Calculated properties

Formula; Space group; System; Method; Result
Zr2SSe2Te; P3m1, #156; -; HSE06+D3(BJ); lowest optical phonon frequency at Γ (imaginary shown as negative) 34.05 1/cm
iridarsenite (iridium diarsenide); -; -; GGA-PBEsol; calculated direct gap E_g,dir 1.006 eV
ZnPbSn2P3Sb; P1, #1; +1% biaxial strain in the (100) plane; r²SCAN; "unit cell dimension a 5.924 angstrom; cell parameter along the b axis 6.251 angstrom; cell parameter along the c axis 6.955 angstrom; calculated density 5.449 g/cc; mean nearest-neighbor separation 2.538 angstrom; shortest Pb–neighbor distance in the first coordination shell 2.818 angstrom"
Ti4IrAu; P4/mmm, #123; on the lattice of Ti4IrCu; HSE; calculated electronic band gap 0.00 eV